MnFeCo2 (Fm-3m), double counting: fixed, kelvin: 600; PBEsol+DMFT at 600 K with a fixed double counting, paramagnetic; gap in the paramagnetic DMFT spectral function: 0.0 eV; DMFT long-time local moment along one axis in the paramagnetic state, maximum over sites: 3.3 Bohr magnetons; maximum DMFT instantaneous local moment √⟨m_z²⟩: 3.50 Bohr magnetons